r2SCAN run on Ni8Si (I4/mmm) finished: mean Bader atomic volume of nickel = 10.5 Å^3, mean Bader atomic volume of silicon = 10.6 Å^3
r2SCAN+U run on CaTi2O4 (I41/a, No. 88) finished: critical temperature for antiferromagnetic order = 21 K, T_MFA = 75 K, Curie-Weiss temperature θCW = -73 K, magnon bandwidth = 40 meV, maximum spin wave speed c_max = 13 km/s, lowest magnon propagation speed = 5.0 km/s
r2SCAN run on La3Ge3Si (Imm2, No. 44) (remark: metallic, and in good metals electrons carry most of the heat) finished: B/G = 1.62, longitudinal wave velocity = 4.61 km/s, transverse wave speed cT = 2.68 km/s, Debye sound velocity vD = 2.98 km/s, Debye temperature (ΘD) = 302 K, amorphous limit of the lattice thermal conductivity = 0.65 W/m-K
r2SCAN run on Bi(TeO3)F (Pca21, No. 29) finished: c-axis electron effective mass = 1.2 m₀, electron m* (∥ b) = 1.3 m₀, effective electron mass in the a direction = 6.4 m₀
r2SCAN run on SrW2Si2C (P4/mmm) finished: Re(ε) at 633 nm = 6.2, imaginary part of the dielectric function at 633 nm = 21
r2SCAN run on Ta2FePd (P4/mmm, No. 123) finished: Ta 5d partial density of states at the Fermi level per eV per Ta atom = 0.64, Fe 3d partial density of states at the Fermi level per eV per Fe atom = 0.57, Pd 4d partial density of states at the Fermi level per eV per Pd atom = 0.19
r2SCAN run on Sc3ZnAl3Si2 (P-62m, No. 189) finished: interband contribution to ε2 at 3 eV = 18, interband contribution to ε2 at 5 eV = 8.9
r2SCAN shifted to the HSE06 gap run on LiPr2AgO2Se2 (P-4m2) finished: n(E ⊥ c) at 589 nm = 2.58, c-axis refractive index at 589 nm = 2.50
r2SCAN run on Ca2Mg3Ga4 (Cmce, No. 64) finished: per-atom electron population of the occupied Ga(4s) states = 1.5, barycentre of the filled part of the Ga 4s band referenced to the Fermi energy = -6.15 eV, per-atom electron population of the occupied Ga(4p) states = 3.0, barycentre of the filled part of the Ga 4p band referenced to the Fermi energy = -2.42 eV
r2SCAN run on V2Pd9Pt (P4/mmm) finished: magnetic moment = 0.00 μB per atom
r2SCAN run on FeNi9In2 (P4/mmm) finished: magnetic moment = 0.61 μB per atom
r2SCAN run on K2CaTa2O7 (I4/mmm) finished: formation enthalpy = -2.97 eV per atom
r2SCAN run on Ir3GaAl2 (P4/mmm, No. 123) finished: plasma frequency ωp = 4.23 eV, rms electron group velocity at EF = 6.61 ×10⁵ m/s, λ × ρ0 = 22.8 ×10⁻¹⁶ Ω m²
r2SCAN+rVV10 run on RbAcTiS4 (P21/m, No. 11) finished: calculated smallest direct gap including spin–orbit coupling (SOC) = 2.59 eV
r2SCAN run on Zr5In2Si2 (Cmce) finished: ρλ figure of merit along the worst transport axis = 55.5 ×10⁻¹⁶ Ω m²
r2SCAN run on Pd2Cu2Ag2Au (C2/m, No. 12) finished: C11 = 192 GPa, C12 = 135 GPa, C13 = 100 GPa, C22 = 178 GPa, C23 = 122 GPa, C33 = 220 GPa